Calculated properties

CoPt3Ni2(100) [C2/m], 6.5 Å film; rev-vdW-DF2; work function: 5.5 eV
Sc3Pt2Ga3, slab model of the (10-10) surface, about 12 Å thick (on the ordered crystal's own axes); BEEF-vdW; work function: 3.8 eV
NbMoS2Se2, point defect P_S (next to 1 Mo and 2 Nb) in a sheet, 1 in 12; HSE (remark: doubtful); work function: 5.7 eV
Fe2Co [P-6m2], (11-20) surface, 4.9 Å film; GGA-PBEsol (remark: doubtful); work function: 4.3 eV
ScGeBiTe4 [R3m], 2D sheet, 2 layers; EV93 (remark: doubtful); work function: 5.4 eV
LaGa2Al4 [Cmmm], (100) surface, 10.6 Å film; HSE; work function: 4.0 eV
NbAu4(110) [I4/m], 4.5 Å film; vdW-DF-C09; work function: 4.7 eV
Au2Ga2Sb(0001) [P6_3/mmc], 19.2 Å film; r2SCAN+SOC; work function: 4.2 eV
Ti2MoFe [P4/mmm], (110) surface, 8.5 Å film; optPBE-vdW; work function: 4.5 eV
Ca3Ag2Zn [Cmmm], (100) surface, 12.8 Å film; rev-vdW-DF2; work function: 3.1 eV
Ni2AgSi, (110) film, about 8 Å thick (on the ordered crystal's own axes), with Cu for the outermost Ag; SOGGA; work function: 4.6 eV
Hf2AlB6(10-10) [P6/mmm], 9.2 Å film; r²SCAN; work function: 4.3 eV